First-principles data

Crystal	Space group	Case	Theory	Result
ordered Bi<sub>2</sub>Zr<sub>0.75</sub>Ti<sub>1.25</sub>O<sub>7</sub>	P1	-	r²SCAN, on the structure from HSE06, of the electrons alone, at long wavelengths	refractive index from the r2SCAN meta-GGA 2.366; birefringence Δn (r2SCAN) 0.049
Gd<sub>2</sub>Mn<sub>2</sub>Ni<sub>5</sub>Cu<sub>3</sub>(021) slab	Cmcm	-	r2SCAN	surface energy per unit area 1.7 J m-2
Bi<sub>2</sub>OS<sub>2</sub>	P4/nmm	carriers: holes	PBEsol, with HSE06's band energies	percentage of hole resistivity due to acoustic phonon scattering (rounded to the nearest 5%) 5 %; valence-band DOS mass m*<sub>DOS</sub> based on HSE06 band energies 1.43 m₀
Rb2WO3(TeO3)	R3m	-	r2SCAN	average volume per atom 16 Å³/atom